{"compound": "amorphous SiO2 slab bearing 4.1 OH per square nanometer of surface", "system": "band of the Hf-Cl stretch of Cl bonded to Hf (one mode per cell) at the reacting site before the step (O)2HfCl2* + H2O → (O)2HfCl(OH)* + HCl (earlier: HfCl4 binds at O-H and loses Cl as HCl, then the grafted group loses Cl as HCl to another O-H), simulation cell of 1.5 nm²", "method": "DFT (PBEsol)", "remark": "not checked against measurements; one small patch, and a learned potential made the glass; less sure, as it couples to atoms that were held; rough, from few k-points", "IR intensity per cell summed over both in-plane directions [km/mol]": 8.1}
{"compound": "O vacancy decorated with 2 H atoms near the amorphous SiO2/amorphous InGaZnO4 interface", "system": "z = 5.6 Å into amorphous SiO2, with z = 0 at interface 2", "method": "hybrid DFT (HSE06)", "remark": "one site in one model; the passivant doesn't stay bonded at the defect; includes a wider rearrangement of the stack; an unsure charge correction; its depth differs with its charge; not checked against measurements", "DFT reaction energy of passivation against H2 molecules, EF at mid-gap in amorphous InGaZnO4 (negative values exothermic) [eV]": -3.87}
{"compound": "non-crystalline In-Zn oxide of metal composition In:Zn = 5:1", "system": "O atom (bonded to 3 In at 2.05 to 2.20 Å), pristine structure from quench run 5", "method": "HSE06 on r2SCAN geometries", "remark": "such values missed their lab check; a learned potential made the glass", "nuclear quadrupole coupling constant C_Q of ¹⁷O [MHz]": 5.12}
{"compound": "NbN", "space_group": "P-6m2", "system": "Ga on N's site", "method": "DFT (r2SCAN)", "remark": "not checked against measurements", "solution energy of Ga relative to bulk Ga and N2 [eV]": 7.93}
{"compound": "an extra Au atom in hydrogenated amorphous silicon carbonitride (SiCN:H) with 39% H", "system": "mean over cells' lowest sites", "method": "PBEsol on r2SCAN geometries", "remark": "not checked against measurements; the glass is a bond-switching model; charge or spin leaves the guest in some cells; an electronic state is unsure; this method may prefer other sites; a charge between them is left out, as it didn't stay on the guest; inside a band", "(3+/+) thermodynamic transition level above the valence band edge [eV]": -0.63}
{"compound": "decomposition of surface-bound SiCl4 to surface-bound SiCl3 and Cl on Si-terminated NiSi2(111) bearing an Cl precoverage of 5.2 per nm²", "system": "A = 1.15 nm²", "method": "rev-vdW-DF2", "remark": "not checked against measurements", "surface reaction energy ΔE, each adsorbate in its own cell [eV]": -0.22}
{"compound": "non-crystalline In-Ga oxide of metal composition In:Ga = 1:1", "system": "O atom (bonded to 1 In and 2 Ga; 3.86 Å from the defect) at an O vacancy with one H 3.2 Å away (charge -1; as H on metal; the missing O was bonded to 1 In and 2 Ga; the metals nearest to the vacant site are In at 1.7 Å, Ga at 1.7 Å, Ga at 2.2 Å, Ga at 2.6 Å and Ga at 3.5 Å)", "method": "HSE06 on r2SCAN geometries", "remark": "such values missed their lab check; a learned potential made the glass; metals trap two of the electrons, and in HSE06 such forms are almost never as stable as charge +1; includes a lasting rearrangement of the glass", "nuclear quadrupole coupling constant C_Q of ¹⁷O [MHz]": 3.26}
{"compound": "thermal ALD of CuAl on Al/Cu-terminated η2-CuAl(001) (axes b < c < a) from Cu(P(CH3)3)(acac), then AlI3, then H2", "system": "doses: 10 Pa for 2 s then 100 Pa for 10 s then 100 Pa for 10 s, with 5 s purges, acac: acetylacetonate", "method": "a mean-field microkinetic model on optB88-vdW//rev-vdW-DF2 (worse than guessing on published processes)", "remark": "this model missed its lab check; growth from the precursor alone may be false; the model has no sink for the precursor's carbon, so any that stays limits growth; saturation is unsure, as dense layers rebuild the surface; no growth of CuAl, with solid Al2O3 favoured; that may be false, as this functional puts deposition too far uphill", "net GPC (Al, 100 °C) [atoms/nm²]": 0.00, "net GPC (Cu, 100 °C) [atoms/nm²]": 0.00, "net GPC (Al, 200 °C) [atoms/nm²]": -0.0059, "net GPC (Cu, 200 °C) [atoms/nm²]": 0.00, "net GPC (Al, 300 °C) [atoms/nm²]": -0.048, "net GPC (Cu, 300 °C) [atoms/nm²]": 0.00}
{"compound": "CH3CO(ads) → CH3(ads) + CO(ads) on Ir(100)", "method": "optB88-vdW//rev-vdW-DF2", "remark": "the same calculation in rev-vdW-DF2 missed its lab check", "energy barrier for the surface reaction from the adsorbed initial state [eV]": 1.32}
{"compound": "bare 4H-polytype SiC(11-20)", "system": "C atom (in C2H6ClSi; bonded to 3 H and Si; one of 2 alike) of reacted SiMe3Cl (split into C2H6ClSi (on C and Si) and CH3 (on Si)), adsorbed at an areal density of 0.93/nm²", "method": "PBEsol ΔSCF on r2SCAN+rVV10 geometries", "remark": "not checked against measurements; other products may be lower", "C 1s binding energy shift relative to C bonded to 3 H and one Si in gas-phase SiMe3Cl [eV]": -0.23}
{"compound": "reactant adduct in the vapor-phase protolysis step Ga(OH)F2 + H2O → Ga(OH)2F + HF", "system": "spin-zero state", "method": "PW6B95-D3(BJ)//ωB97X-D3(BJ)", "remark": "not checked against measurements", "298 K enthalpy referenced to the isolated reactants [kJ/mol]": -86.0}
{"compound": "the reaction Ru(Me-amd)2(CO)2* → Ru(Me-amd)2(CO)* + CO* on Ru(0001) precovered with 7.5 O per nm²", "system": "1.59 nm² cell, Me-amd: N,N'-dimethylacetamidinate", "method": "rev-vdW-DF2", "remark": "this method missed its lab check on clean surfaces' barriers; the barrier may be far too high, as the path may not begin at the reactant's lowest pose", "energy barrier for the surface reaction from the adsorbed initial state [eV]": 0.78, "transition-state energy relative to the gas-phase reactant [eV]": -2.73}